Simulation summary

## trigonal ZrPtS2Se2 in P3m1, no. 156
r2SCAN+D3(BJ) results
density of states within about 0.4 eV of the Fermi level: 0.074 states/eV per atom

## rhombohedral SnMgTiTe4 in R3m, no. 160, 2D slab, 1L
rVV10 results
mean distance to the nearest neighbour: 2.874 Å
height between the outermost atoms: 11.18 Å
lattice constant a: 4.151 Å

## tetragonal TiNbO4 in P-421m, no. 113, (1 0 0)-oriented surface, 7.2 Å thick layer
r2SCAN results
remark: doubtful: it includes the strain energy of another functional's geometry
surface energy: 0.94 J/m2

## monoclinic BeHgZnTe3 in Cm, no. 8, (0 1 0)-oriented surface, 8.5 Å thick layer
r2SCAN results
ionization potential: 5.41 eV

## monoclinic ordered Rb0.5Li0.5F in C2/c, no. 15, (0 0 1)-oriented surface, 3.9 Å thick layer
PBEsol results
mean distance to the nearest neighbour: 1.993 Å
distance between the film's outermost nuclei: 2.641 Å
shortest distance between two atoms: 1.760 Å

## monoclinic NbWSe4 in Cm, no. 8
PBE+D3(BJ) results
density of states within about 0.2 eV of the Fermi level: 0.495 states/eV per atom

## ε-Cu3Sn in Pmmn, no. 59, (1 0 0)-oriented surface, 4.3 Å thick layer
PBEsol results
mean distance to the nearest neighbour: 2.584 Å
distance between the film's outermost nuclei: 2.637 Å
shortest distance between two atoms: 2.520 Å

## monoclinic LiNaAg2O2 in C2/c, no. 15, substitutional Co on the Li site (Co_{Li}), 1 out of 4
r2SCAN results
remark: doubtful: it includes the strain energy of another functional's geometry
substitution energy: 2.56 eV

## CsLiCl2 in P4/nmm
r2SCAN results
volume: 28.4 Å³/atom

## tetragonal CoCu2 in I4/mmm, no. 139, (1 1 0)-oriented surface, 5.2 Å thick layer
PBEsol results
magnetic moment: 0.59 μB/atom

## trigonal Ga2NP in P3m1, no. 156, (11-20)-oriented surface, 5.3 Å thick layer
MACE-MPA-0 (machine-learned potential) results
surface energy: 0.54 J/m2

## corundum-type Ga2O3, (0001)-oriented surface, 6.8 Å thick layer
PBE results
ionization potential: 7.07 eV